DFT results

With PBE, we obtain for tetragonal ordered W0.5Mo0.5O3 (P4/mmm) a cell volume per atom of 14.0 Å³/atom.

Calculations on tetragonal Fe2ZrSi2 (I4/mmm) (under biaxial strain of -2.4% in the (001) plane) with rev-vdW-DF2 yield a cell volume per atom of 13.4 Å³/atom.